Computed values

When V<sub>Se</sub> in CuGaLa<sub>2</sub>Se<sub>5</sub> (space group Cmc2<sub>1</sub>) (4a site (0, 0.31, 0.34), most favorable growth conditions for the defect) is calculated with r2SCAN+rVV10 with HSE06 band edges, the formation energy in the +2 charge state with the Fermi level at the valence band maximum is -0.02 eV, the formation energy in the +1 charge state with the Fermi level at the valence band maximum is 0.97 eV, the formation energy in the 0 charge state with the Fermi level at the valence band maximum is 1.55 eV and the formation energy in the -1 charge state with the Fermi level at the valence band maximum is 3.42 eV.
We ran r2SCAN+rVV10 on the (010) surface of La3SnN2 (space group Pmmn) (ending in N over La) and found that its work function Φ is 2.86 eV.